Calculated properties

- CsSb2Se6 (Fd-3m, No. 227), pressurized to 4.5 GPa: GGA-PBE DOS near EF (about ±0.4 eV) 0.462 states/eV per atom
- Co3PdSi8 (Cmmm, No. 65): DFT-LDA mass density 5.448 g/cm³, mean NN distance 2.285 angstrom, unit-cell edge length a 7.569 angstrom, unit-cell parameter b 10.88 angstrom, c-axis length 3.761 angstrom, average distance from the Pd site to its 8 nearest neighbors 2.432 angstrom
- Ti3Sc4O12 (R-3, No. 148): PW91 direction-averaged hole mass mh (harmonic mean) 1.010 mₑ
- WGeSi (Pm): GGA-PBE DOS near EF (about ±0.4 eV) 0.210 states/eV per atom